compound	case	method	Mo Bader charge (ground state) [e]	q_Bader(Mo) with the core hole (hole charge included) [e]
bare Mo(110)	surface Mo atom (bonded to 10 Mo, and to N and C of the adsorbate; 0.1 Å above the adsorbate-free surface's top heavy atom) beside intact adsorbed 1,2,4-triazole, coverage 0.89 per nm²	r²SCAN on r²SCAN+rVV10 geometries	0.35	-0.10